Calculated properties

formula, symmetry, system, functional, remark, result
the aqueous equilibrium [Pd(H2O)4]²⁺ + I⁻ ⇌ [PdI(H2O)3]⁺ + H2O, -, -, r²SCAN-D4/SMD//B3LYP-D4 with 12 explicit outer waters, the same calculation in ωB97M-V/SMD missed its lab check; the method's mean absolute error on like measurements is 2.9 log units; a structure keeps a stray imaginary mode, log10 of the binding constant at 25 °C 8.5
β polymorph of Ga₂O₃ (C2/m) with 6.3×10²⁰ lead atoms per cm³ in place of 1.67% of its gallium atoms, -, "periodic neutral impurity centers of C1h symmetry, 6 O in the first coordination shell, pristine r2SCAN lattice vectors, non-SOC calculation", LAK on r²SCAN geometries, "not checked against measurements; another form is close in energy, and other methods may prefer it", "band velocity relative to the undoped band's (corrected for the array's band folding, conduction band, at the level that one electron per dopant would reach) 0.94; spectral weight kept by the unfolded band (conduction band, at the level that one electron per dopant would reach) 84 %; share of the band on Pb (conduction band, at the level that one electron per dopant would reach) 3.0 %; share of the band on the replaced atom before doping (conduction band, at the level that one electron per dopant would reach) 0.9 %"
Si, P63/mmc, "hexagonal-diamond structure, in shear on (10-10) along [-12-10], other stresses relaxed", DFT-PBEsol, the same calculation in r2SCAN missed its lab check, ideal shear strength (first peak of the true stress) 8.34 GPa
α-cristobalite SiO2(101) with 4.9 single silanols per nm², -, "band of the antisymmetric deformation of CH3 bonded to Ga (4 modes per cell) at the reacting site after the step Hf-O-H* + GaMe3 → Hf-O-GaMe2* + CH4 (earlier: HfCl4 binds at O-H and loses Cl as HCl, then H2O replaces the grafted group's Cl with OH, releasing HCl (three times)), 1.6 nm² cell", rev-vdW-DF2, not checked against measurements; the product may have lower forms, "infrared intensity (per cell, field normal to the surface) 1.2 km/mol"
short-circuited Mo(110)/wurtzite Al₀.₆₇Sc₀.₃₃N(0001)/Mo(110) capacitor, -, "8 cation planes thick, ordered alloy with zigzag chains of the rarer cation, bcc Mo strained to fit the film, abrupt single-domain model, with 1/3 H added for each outermost cation at its top interface, polarized away from the top interface", RPBE on r²SCAN+rVV10 geometries, not checked against measurements, shift of the top interface's electron barrier from the stoichiometric interface's 0.04 eV
monoclinic HfO₂(001)/amorphous SiO₂ stack, -, Si atom (bonded to 3 O at 1.65 to 1.66 Å and 1 Si at 2.42 Å; 1.4 Å from the defect's centre; 5.2 Å into the amorphous SiO2 from the interface) at an O vacancy (charge 0; 6.2 Å into the amorphous SiO2 from the interface) in a stack, HSE06 ΔSCF, atoms' shifts narrowly missed their lab check; one small model of the interface; the frozen core made Si's shifts 12% too large in test molecules, core-level Si 2p binding-energy shift (relative to the mean line inside the amorphous SiO2 without the defect) -0.50 eV
NbN, P-6m2, Ir on Nb's site, DFT (r2SCAN), not checked against measurements, solution energy (against bulk Ir and bulk Nb) 4.72 eV
cubic PtAl₂, Fm3̄m, "fluorite structure, under hydrostatic tensile loading", DFT (r2SCAN), -, "lowest phonon frequency (over a small supercell's wavevectors without the translations, negative if imaginary, at 8% mean linear strain) 1.44 THz; lowest phonon frequency (over a small supercell's wavevectors without the translations, negative if imaginary, at 10% mean linear strain) 0.61 THz"
monoclinic ZrO2, P21/c, "Cl on O's site next to N on O's site, charge -1, spin 1/2, on the O site with 4 Zr at a mean 2.21 Å and the O site with 3 Zr at a mean 2.09 Å, about C1 symmetry, nucleus: Zr with 7 O at 2.06 to 2.28 Å, 3.11 Å from the atom with the most spin", DD-PBE0 on HSE06 geometries, "hardly checked against measurements for such a metal; the orbital term is left out, and may be large; the isotropic part lacks core polarization", axial ⁹¹Zr hyperfine coupling b (A∥ = a + 2b) -6.92 MHz
SiH₂I₂* → SiHI₂* + H* step on a NiSi(111) slab with Ni/Si termination and 0.6 iPr-dad per nm² already adsorbed, -, "1.54 nm² cell, iPr-dad: 1,4-diisopropyl-1,4-diazabutadiene", rev-vdW-DF2, not checked against measurements; an adsorbed state may be short-lived, reaction energy (each species adsorbed separately) -0.10 eV
monoclinic Ga₂O₃, -, "Ca–vacancy complex (Ca_Ga–V_O), charge +3, spin 1, on the Ga site with 4 O at a mean 1.84 Å and the O site with 3 Ga at a mean 1.91 Å, about C1 symmetry, nucleus: O with 3 Ga at 1.85 to 1.98 Å, 2.59 Å from the atom with the most spin", r²SCAN on HSE06 geometries, in a test radical the isotropic part was over 25% off the all-electron value, isotropic ¹⁷O hyperfine coupling a -15.0 MHz; axial ¹⁷O hyperfine coupling b (A∥ = a + 2b) -11.8 MHz
3C-SiC, -, "B–B complex (B_C–B_C), 3C polytype, charge -1, spin 1/2, about C2v symmetry, nucleus: C with 4 Si at 1.88 to 1.91 Å, 3.11 Å from the atom with the most spin, mean of 2 alike", hybrid DFT (HSE06), -, principal ¹³C hyperfine value (smallest in size) 14.3 MHz; principal ¹³C hyperfine value (middle in size) 14.3 MHz; principal ¹³C hyperfine value (largest in size) 29.3 MHz; core-polarization part of the isotropic ¹³C hyperfine coupling -5.23 MHz
"Ge(100)-(2×1), with one OH and one H on each dimer, and every OH on the same side of the row", -, "etch step (*Ge)2(*GeH)Ge(OH) + H2O(g) + H2O(g) → (*Ge)2Ge(OH)2 + *GeH2 + H2O(g) (H2O breaking the Ge-Ge dimer bond, with a second H2O as the proton's relay), at the Ge that starts bonded to O at 1.80, Ge at 2.44, Ge at 2.45 and Ge at 2.51 Å, whose 2.51 Å bond breaks, 1.28 nm² cell", RPBE//r²SCAN+rVV10, r2SCAN+rVV10 missed its lab check on barriers; a higher saddle may lie on the way; the saddle covers only part of the step, activation barrier (from the adsorbed state) 1.56 eV; transition-state energy (relative to the separated reactants) 1.03 eV; reverse barrier (from the adsorbed products) 0.63 eV
S impurity at the bcc W Σ9 (114)[11̄0] symmetric tilt GB, -, 1.17 solute atoms/nm², DFT (r2SCAN), this method missed its lab check, segregation energy from its most stable site in bulk W (negative if bound) (most stable site) -3.71 eV
reaction Ni(tmeda)* → Ni* + tmeda* on Al-terminated Ni2Al3(10-11), -, tmeda: tetramethylethylenediamine, rev-vdW-DF2, this method puts whole depositions too far uphill, reaction energy (each species adsorbed separately) 0.19 eV
bare AlN(10-10), -, "surface Al atom (bonded to 3 N, and to Xe of the adsorbate; 0.1 Å below the adsorbate-free surface's top heavy atom) beside reacted XeF2 (split into Xe (on Al) and 2 × F (on Al)), coverage 1.08 per nm²", r²SCAN ΔSCF on r²SCAN+rVV10 geometries, "its lab check passed, but had no case like this; its calibration, in a metal, may not carry over; other products may be lower", "core-level Al 2p3/2 binding energy (from the vacuum level of the adsorbate-free surface, calibrated to one measured line) 78.20 eV"